Simulation summary

formula & system & method & remark & result \\
\hline
a free-standing (111) film of 5 cation layers cut from monoclinic (P21/c) ZrO2 & with 1 NH3 taken up on each face per 49 Å² cell & r²SCAN+rVV10 & the same calculation in HSE06 missed its lab check; sensitive to the arrangement of H; the k-mesh can miss a band edge & ionisation energy (from the bulk band edge, mean of both faces) 6.06 eV \\
a free-standing (011) film of 7 cation layers cut from polar orthorhombic (Pca21) HfO2 & polar axis c, bare & HSE06 on r²SCAN+rVV10 geometries & not checked against measurements; it may have no barrier to the lower form; only metastable; the k-mesh can miss a band edge & ionisation energy (polarization's positive face) 4.79 eV; ionisation energy (polarization's negative face) 6.99 eV; electron affinity (polarization's positive face) 1.52 eV; electron affinity (polarization's negative face) 3.72 eV; theoretical band gap (counting any surface states) 3.27 eV \\